DFT results

compound, functional, remark, result
the gas-phase dissociative electron attachment e⁻ + AsH(NEtMe)2 → AsH(NEtMe)⁻ + NEtMe, PBE0-D3(BJ)//ωB97X-D3(BJ), not checked against measurements, reaction threshold energy from thermochemistry at 0 K 1.30 eV
grain boundary diffusion of H along the Σ5 (210)[001] symmetric tilt grain boundary in fcc Au, RPBE, the same calculation in r2SCAN missed its lab check, "activation energy for diffusion along [001] (including any defect formation energy) 0.19 eV; activation energy for diffusion along [1-20] (including any defect formation energy) 0.20 eV; change in diffusion activation energy from bulk to boundary (direction of lowest activation energy) 0.05 eV; Qgb − Qv + E_seg (minimum over directions, E_seg < 0 for segregation) -0.29 eV"